Simulation summary

formula & symmetry & case & functional & result \\
\hline
GdAgOS & P4/nmm, no. 129 & using the GdAgOSe cell parameters & PBEsol+U+SOC & electron effective mass m* 0.23 m_0 \\
Fe3PdNi12 & P4/mmm & - & r²SCAN & elastic stiffness constant C13 166.2 GPa; elastic stiffness constant C33 287.5 GPa; elastic stiffness constant C44 134.3 GPa; maximum site-projected spin moment 3.211 μB; νH 0.295; longitudinal wave speed cL in a polycrystal 6.087 km/s \\
ordered CdHf0.5Zr0.5N2 & Cmmm, no. 65 & - & HISS+SOC & theoretical VBM–CBM gap 0.00 eV \\
TiNbN2 & R-3m, no. 166 & using the TiVN2 cell parameters & r²SCAN & mean NN distance 2.063 Å; average distance from the Nb site to its 6 nearest neighbors 2.136 Å \\